Calculated properties

formula, space group, case, functional, maximum distance from C to its first-shell neighbors [Å], out-of-plane strain normal to (001) [%]
LiC, Immm, under biaxial strain of +0.8% in the (001) plane, DFT-PBEsol, 1.260, -0.268